Task: estimate the MS-B86bl result for a neutral Zr-on-Pt antisite (next to 8 Mg and 4 Pt) in Mg2ZrPt3 in P4/mmm (24-atom cell).
Answer: N(E) within ~0.4 eV of EF 0.581 states/eV per atom

Q: What does DFT (PBEsol) give for a neutral interstitial He atom in hexagonal Ni7Ti in P-6m2 (supercell size: 24 atoms)?
A: The N(E) within ~0.4 eV of EF is 1.371 states/eV per atom, the spin polarization around the Fermi energy is -14.94 % and the largest local spin magnetic moment μ_spin is 0.264 μB.

Q: What does r2SCAN meta-GGA give for trigonal CuIn3Ni in P3m1?
A: The N(E) within ~0.4 eV of EF is 0.243 states/eV per atom.

Task: estimate the DFT (PBEsol) result for a neutral In-on-Ir antisite in tetragonal BaIn2IrPd in P4/nmm (supercell size: 30 atoms).
Answer: N(E) within ~0.4 eV of EF 0.569 states/eV per atom

Q: What does HSE06 hybrid DFT give for rhombohedral ordered Sn0.375Ge0.375Si0.25 in R3m?
A: The N(E) within ~0.4 eV of EF is 0.094 states/eV per atom.

Q: What does r2SCAN+rVV10 give for a Mo dopant on a Cr site in cubic Ba2CrO6Zr in Fm-3m (substitution level 1/4)?
A: The N(E) within ~0.4 eV of EF is 0.190 states/eV per atom, the spin polarization around the Fermi energy is 99.56 %, the total spin moment ms of the cell is 8 μB and the largest local spin magnetic moment μ_spin is 2.293 μB.

Task: estimate the r2SCAN meta-GGA result for trigonal Ba3Fe2InO9 in P-3m1.
Answer: N(E) within ~0.4 eV of EF 0.153 states/eV per atom and largest local spin magnetic moment μ_spin 3.026 μB

Q: What does HSE06 hybrid DFT give for trigonal C5Si3TiW in P3m1 (remark: doubtful: the cell's symmetry or starting geometry may have kept it from a lower structure)?
A: The N(E) within ~0.4 eV of EF is 0.223 states/eV per atom.

Q: What does DFT (PBEsol) give for Ge substituting for Al in Ir3RhAl4 in I4/mmm (1 in 16)?
A: The N(E) within ~0.4 eV of EF is 0.408 states/eV per atom.

Q: What does r2SCAN+SOC give for a Br dopant on a Te site in cubic TeZr7 in Fm-3m (substitution level 1/4)?
A: The N(E) within ~0.4 eV of EF is 1.153 states/eV per atom.

Q: What does HSE06 hybrid DFT give for a Ta dopant on a Sc site in trigonal PdScY in P31m (substitution level 1/9)?
A: The N(E) within ~0.4 eV of EF is 0.747 states/eV per atom.

Task: estimate the HSE06 hybrid DFT result for a Ta dopant on a Ti site in hexagonal PdSiTi in P-62m (substitution level 1/9).
Answer: N(E) within ~0.4 eV of EF 0.346 states/eV per atom